Calculated properties

PET-MAD-S 1.6 (machine-learned potential) gives TaSiC2 (P3m1) a bulk modulus B of 209 GPa.
PBE gives hcp Co (P63/mmc) (remark: without LO-TO splitting) a highest optical phonon frequency at Γ of 233 cm⁻¹.
LAK gives K3NaTe2O8 (P-3m1) a cell volume per atom of 17.0 Å³/atom.
revPBE gives TaSbO5 (I4mm) a calculated VBM–CBM gap of 1.77 eV.